wurtzite ZnS (P63mc), (10-10) surface, 10.0 Å film; r2SCAN; calculated smallest direct gap 2.726 eV; vs observed: bulk ZnS (2H, P63mc): band gap = 3.91 eV (2 K, gap at Gamma)
Li2ZnGeO4 (C2/m), (010) surface, 5.8 Å film; PBEsol; calculated smallest direct gap 2.726 eV